According to r²SCAN, hcp Pd (space group P63/mmc) has a mean density of states in a window of roughly ±0.4 eV centred on E_F of 1.840 states/eV per atom. According to SCAN, Mo2AsP (space group Pmm2) (1 + 1 superlattice) has a mean density of states in a window of roughly ±0.4 eV centred on E_F of 0.402 states/eV per atom. At the r²SCAN level, YCu2Ni2In (space group Imm2) (1 + 1 superlattice) shows a mean density of states in a window of roughly ±0.4 eV centred on E_F of 0.598 states/eV per atom. At the PBEsol+D3(BJ) level, AuCu3 (space group I4/mmm) shows a mean density of states in a window of roughly ±0.4 eV centred on E_F of 0.295 states/eV per atom. At the r²SCAN level, RuNiNb2 (space group P4/mmm) (m/n superlattice, m = 1, n = 1) shows a mean density of states in a window of roughly ±0.4 eV centred on E_F of 0.884 states/eV per atom. According to GGA-PBEsol, TiCu3 (space group Pmmn) has a mean density of states in a window of roughly ±0.4 eV centred on E_F of 0.585 states/eV per atom. At the r²SCAN level, Mo2B3 (space group Cmcm) shows a mean density of states in a window of roughly ±0.4 eV centred on E_F of 0.398 states/eV per atom. At the GGA-PBEsol level, Pt2InGaSi2 (space group P-4m2) (1 + 1 superlattice) shows a mean density of states in a window of roughly ±0.4 eV centred on E_F of 0.334 states/eV per atom. According to SCAN, ZnAuMg2Ba (space group I4mm) has a mean density of states in a window of roughly ±0.4 eV centred on E_F of 0.620 states/eV per atom. At the rev-vdW-DF2 level, Pt2TeSeS2 (space group P3m1) (2 + 2 superlattice) shows a mean density of states in a window of roughly ±0.4 eV centred on E_F of 0.285 states/eV per atom. At the r²SCAN level, NbIr3 (space group P63/mmc) shows a mean density of states in a window of roughly ±0.4 eV centred on E_F of 0.378 states/eV per atom. According to MN12-SX, Hf4S2Se5Te (space group P3m1) has a mean density of states in a window of roughly ±0.4 eV centred on E_F of 0.120 states/eV per atom. According to r²SCAN, Fe3Al (space group Fm-3m) has a mean density of states in a window of roughly ±0.4 eV centred on E_F of 0.767 states/eV per atom, a spin polarization near E_F of -52.43 % and a largest local spin magnetic moment μ_spin of 2.482 μB. In the lab, it shows an ordered moment of 2.14 μB (ordered bcc, for Fe, Fe site with eight Fe neighbours). According to r²SCAN, Ga2ZnIr2Co2Fe (space group P4mm) (m/n superlattice, m = 1, n = 1) has a mean density of states in a window of roughly ±0.4 eV centred on E_F of 0.401 states/eV per atom, a spin polarization near E_F of -22.97 %, a G_VRH of 99.22 GPa, an E_Hill of 257.0 GPa, a maximum phonon frequency at Γ (simulation cell) of 281.1 cm^-1 and a largest local spin magnetic moment μ_spin of 3.119 μB. According to r2SCAN+D3(BJ)-ATM+SOC, ordered Mo3Mg0.5Cd0.5 (space group Pm-3) (m/n superlattice, m = 1, n = 1) (remark: doubtful: the average over energy may be far from the value at the Fermi level itself, and can even change the other way) has a mean density of states in a window of roughly ±0.4 eV centred on E_F of 0.519 states/eV per atom. At the GGA-PBEsol level, MgCdTeSe (space group P4/mmm) (3 + 3 superlattice) shows a mean density of states in a window of roughly ±0.4 eV centred on E_F of 0.196 states/eV per atom. According to HSE, Al2Cu2Ni2ZrHf (space group P-3m1) (m/n superlattice, m = 2, n = 2) has a mean density of states in a window of roughly ±0.4 eV centred on E_F of 0.362 states/eV per atom. At the OFR2 level, Hf2HgN (space group P63/mmc) shows a mean density of states in a window of roughly ±0.4 eV centred on E_F of 0.340 states/eV per atom. According to vdW-DF-cx, SrMg2Ge2 (space group I4/mmm) has a mean density of states in a window of roughly ±0.4 eV centred on E_F of 0.332 states/eV per atom. At the r²SCAN level, Ni2W (space group Cmcm) shows a mean density of states in a window of roughly ±0.4 eV centred on E_F of 0.662 states/eV per atom. According to LDA, In3AgLa (space group I4mm) has a mean density of states in a window of roughly ±0.4 eV centred on E_F of 0.356 states/eV per atom. At the GGA-PBEsol level, BaSrO8 (space group P2/m) (1 + 1 superlattice) shows a mean density of states in a window of roughly ±0.4 eV centred on E_F of 1.122 states/eV per atom. According to HSE, CoRhWMo (space group Pmmm) (m/n superlattice, m = 2, n = 2) (remark: doubtful: differences from other cells or methods may come from unequal k-meshes, smearings or other settings) has a mean density of states in a window of roughly ±0.4 eV centred on E_F of 0.405 states/eV per atom. According to HSE, In2Ag (space group P6_3/mmc) has a mean density of states in a window of roughly ±0.4 eV centred on E_F of 0.287 states/eV per atom. At the r2SCAN+SOC level, AlWMoNb (space group P4/mmm) (m/n superlattice, m = 1, n = 1) shows a mean density of states in a window of roughly ±0.4 eV centred on E_F of 0.775 states/eV per atom. At the AM05 level, ZrCo2Ge2 (space group I4/mmm) shows a mean density of states in a window of roughly ±0.4 eV centred on E_F of 0.732 states/eV per atom. At the r²SCAN level, Zn2NiCoSc2 (space group Pmma) (m/n superlattice, m = 2, n = 2) shows a mean density of states in a window of roughly ±0.4 eV centred on E_F of 0.798 states/eV per atom. According to LDA, RuNbO4 (space group Pmn2_1) (m/n superlattice, m = 2, n = 2) has a mean density of states in a window of roughly ±0.4 eV centred on E_F of 0.457 states/eV per atom. At the vdW-DF-C09 level, Co3Ta (space group I4/mmm) shows a mean density of states in a window of roughly ±0.4 eV centred on E_F of 1.275 states/eV per atom. According to GGA-PBEsol, InNb (space group R-3m) has a mean density of states in a window of roughly ±0.4 eV centred on E_F of 0.718 states/eV per atom. At the r²SCAN level, Pt4CaSrSb4 (space group P4/nmm) (m/n superlattice, m = 2, n = 2) shows a mean density of states in a window of roughly ±0.4 eV centred on E_F of 0.446 states/eV per atom. At the GGA-PBEsol level, TiWTa2 (space group P4/mmm) shows a mean density of states in a window of roughly ±0.4 eV centred on E_F of 1.331 states/eV per atom, a G_VRH of 46.17 GPa, an E_Hill of 128.3 GPa, a C11 of 280.1 GPa, a C12 of 165.1 GPa and a C13 of 152.7 GPa.